Calculated properties

| Formula | Symmetry | System | Theory | Result |
|---|---|---|---|---|
| Bi₃BaK₂O₉ | P3̄m1 | - | r2SCAN, from the Fermi surface | average Drude plasma frequency 3.36 eV |
| AlRhCa | Pnma | spin-orbit: if heavy | anisotropic Eliashberg theory in r2SCAN | Tc (anisotropic Eliashberg, r2SCAN, any SOC correction included) 0.2 K |
| LaTh3N4 | Cmmm | - | the Boltzmann equation for a metal (r2SCAN, scaled by Ziman's formula, with PBEsol's spin-orbit correction) | Ziman resistivity ρe-ph at T = 77 K (r²SCAN plus SOC correction, if any) 3.01 μΩ-cm |
| Ga₂MnSe₄ | I4̄ | double counting: following, kelvin: 600 | r2SCAN+DMFT at 600 K, paramagnetic | maximum single-axis long-lived local moment of the paramagnetic phase from DMFT 4.79 μB; largest equal-time local moment along one axis in DMFT 4.81 μB |